Calculated properties

When the reaction O-H* + MoOF4 → O-MoOF3* + HF at a full inhibitor layer of (dimethylamino)trimethylsilane (bound by SiMe3(NMe2) + H* → SiC3H9* + C2H7N; 2.8 per nm²) on OH-terminated amorphous SiO₂ (4.1 OH nm⁻²) (1.45 nm² of surface per supercell) is calculated with r2SCAN+rVV10 (remark: an unconfirmed saddle; one patch of a glass that a learned potential made; the slab has a lower form), the q_Bader of the reacting O atom at the transition state is -1.42 e, the q_Bader of the reacting H atom at the transition state is 0.68 e, the q_Bader of the reacting Mo atom at the transition state is 2.97 e and the q_Bader of the reacting F atom at the transition state is -0.70 e.